{"compound": "Mg2GeO4", "space_group": "Fd-3m", "system": "wavelength: 589", "method": "HSE06", "refractive index n at 589 nm from the HSE06 band structure": 1.74, "Δn at 589 nm (HSE06 bands)": 0.000}
{"compound": "AlAsO4", "space_group": "Cmmm", "system": "wavelength: 589", "method": "HSE06", "refractive index n at 589 nm from the HSE06 band structure": 1.87, "Δn at 589 nm (HSE06 bands)": 0.092}